DFT results

Sr2CdBi2 (Cmc21); r2SCAN meta-GGA; effective mass of electrons: 0.05 m_e
Li3NbO4 (Pmn21), (010) surface, 11.2 Å film; HSE06 hybrid DFT; calculated band gap Eg: 6.54 eV
YCuSi3(100) surface (P2/m), 7.9 Å thick; PET-MAD-S 1.6 (machine-learned potential); surface energy γ: 1.31 J/m2
tetragonal hafnia(101) surface, 8.8 Å thick; GW (G₀W₀@r2SCAN); calculated band gap Eg: 6.65 eV; vs observed: bulk HfO2 (phase not stated): band gap = 5.9 eV
Ba2HfS2Se2(001) surface (I4/mmm), 16.2 Å thick; r2SCAN+rVV10; surface energy γ: 0.42 J/m2
Ge2Si3C3 (Amm2), neutral vacant carbon site (site 2 of 2), 32-atom supercell, referenced to the pure elements; DFT (PBEsol); formation enthalpy: 1.01 eV
Mg2Sn2GeO8 (C2/m); r2SCAN+rVV10; formation energy per atom: -2.15 eV per atom
Hg3STe2(100) surface (Imm2), 8.9 Å thick; DFT-LDA; ionisation energy: 5.20 eV